Simulation summary

* gaseous MnMe(CO)4, name: tetracarbonyl(methyl)manganese: G0W0@ωB97X-D3(BJ)//ωB97X-D3(BJ) (remark: not checked against measurements) binding energy of occupied level 1 (counted from the highest, with levels of like energy grouped) 8.5 eV, binding energy of occupied level 2 (counted from the highest, with levels of like energy grouped) 8.5 eV, binding energy of occupied level 3 (counted from the highest, with levels of like energy grouped) 8.9 eV, binding energy of occupied level 4 (counted from the highest, with levels of like energy grouped) 9.4 eV, binding energy of occupied level 5 (counted from the highest, with levels of like energy grouped) 13.1 eV, binding energy of occupied level 6 (counted from the highest, with levels of like energy grouped) 13.6 eV
* gaseous LaCl2(OSiMe3), name: dichloro(trimethylsiloxo)lanthanum: G0W0@ωB97X-D3(BJ)//ωB97X-D3(BJ) (remark: not checked against measurements) binding energy of occupied level 1 (counted from the highest, with levels of like energy grouped) 10.4 eV, binding energy of occupied level 2 (counted from the highest, with levels of like energy grouped) 11.0 eV, binding energy of occupied level 3 (counted from the highest, with levels of like energy grouped) 11.3 eV, binding energy of occupied level 4 (counted from the highest, with levels of like energy grouped) 11.4 eV, binding energy of occupied level 5 (counted from the highest, with levels of like energy grouped) 11.8 eV, binding energy of occupied level 6 (counted from the highest, with levels of like energy grouped) 12.3 eV